Calculated properties

magnesium monoxide, N interstitial defect, in the lowest form on its migration path
functional: PBEsol
remark: a rival form or path lies close; not checked against measurements
lowest principal value of the elastic dipole tensor for q = -1, EF = E_VBM (positive = expansive): 10.2 eV
elastic dipole tensor, middle principal component, q = -1, EF at VBM, positive if the defect expands the lattice: 21.0 eV
highest principal component of the elastic dipole tensor, P_max (charge state -1, Fermi level at the valence band maximum, positive for expansion of the host): 21.2 eV

ordered Hf0.5Zr0.5O2 (space group Pc, no. 7), In interstitial defect, an ordered alloy, in the lowest form on its migration path
functional: r²SCAN
remark: a rival form or path lies close; not checked against measurements
lowest principal value of the elastic dipole tensor for q = +1, EF = E_VBM (positive = expansive): 19.4 eV
elastic dipole tensor, middle principal component, q = +1, EF at VBM, positive if the defect expands the lattice: 28.4 eV
highest principal component of the elastic dipole tensor, P_max (charge state +1, Fermi level at the valence band maximum, positive for expansion of the host): 33.3 eV

o-hafnium(IV) oxide (space group Pca21, no. 29), complex of a F dopant on an O site and a H interstitial defect, in its lowest form at each charge
functional: HSE06
remark: the pair may not be bound; not checked against measurements
lowest principal value of the elastic dipole tensor for q = +2, EF = E_VBM (positive = expansive): -1.3 eV
elastic dipole tensor, middle principal component, q = +2, EF at VBM, positive if the defect expands the lattice: 6.0 eV
highest principal component of the elastic dipole tensor, P_max (charge state +2, Fermi level at the valence band maximum, positive for expansion of the host): 7.7 eV

cubic boron monoarsenide (space group F-43m, no. 216), Co dopant on a B site, in its lowest form at each charge
functional: r²SCAN
remark: not checked against measurements
lowest principal value of the force dipole tensor at defect charge q = 0 (positive when it dilates the crystal): 3.4 eV
P2 (q = 0), elastic dipole tensor eigenvalue with P1 ≤ P2 ≤ P3 (positive for expansion): 12.0 eV
largest principal value of the elastic dipole tensor in charge state 0 (positive for lattice expansion): 12.0 eV